Calculated properties

GaTlTe2 (I4/mcm, no. 140), ISPIN = 1 by DFT-r2SCAN => enthalpy of formation -0.04 eV/atom
Ga2Mg6La (P4/mmm, no. 123), Be_i center by DFT-r2SCAN => E_bind (single Be interstitial) -1.78 eV, effective volume of one added beryllium atom 16.5 Å^3, change in the cell's net magnetic moment due to a single beryllium interstitial 0.00 μB